First-principles data

orthorhombic Mo-Cu compound Mo₄Cu₃ [Fmmm]
functional: MACE-MPA-0 (machine-learned potential)
incompressibility: 204 GPa